{"compound": "zinc-blende indium phosphide", "system": "vacancy-sulfur pair (v_In–S_P), charge 0, spin 1, about Cs symmetry, nucleus: P with 3 In at 2.55 to 2.56 Å, with the most spin, mean of 2 alike", "method": "r2SCAN on HSE06 geometries", "remark": "the ground state is unsure; the isotropic part lacks core polarization", "A_iso(³¹P) [MHz]": 176, "anisotropic part of the ³¹P hyperfine tensor, (A∥ − a_iso)/2 [MHz]": 113}
{"compound": "zinc-blende gallium phosphide", "system": "manganese atom occupying a gallium lattice site (Mn_Ga), charge 0, spin 2, about C3v symmetry, nucleus: P with 4 Ga at 2.35 to 2.36 Å, 5.95 Å from the atom with the most spin, mean of 6 alike", "method": "r2SCAN on HSE06 geometries", "remark": "the isotropic part lacks core polarization", "A_iso(³¹P) [MHz]": 6.19, "anisotropic part of the ³¹P hyperfine tensor, (A∥ − a_iso)/2 [MHz]": 0.70}